Computed values

According to SOGGA11, tetragonal Pd2AgHg (P4/mmm) has a volume of 17.4 Å³/atom. According to AK13, wurtzite GaN (P63mc) has a calculated band gap of 2.77 eV. Measurements on GaN (P63mc) find a band gap of 3.36 eV (bulk). According to DFT (r2SCAN), orthorhombic Ta5Mn (Cmmm) has a density of 15.79 g/cm³, a mean distance to the nearest neighbour of 2.726 Å, a lattice constant a of 4.617 Å, a lattice constant b of 13.59 Å, a lattice constant c of 3.216 Å and a mean distance from Ta to its 14 nearest neighbours of 2.990 Å. At the WC level, tetragonal NiAgIn4 (P4/mbm) (2 + 2 superlattice) shows a density of states within about 0.4 eV of the Fermi level of 0.436 states/eV per atom.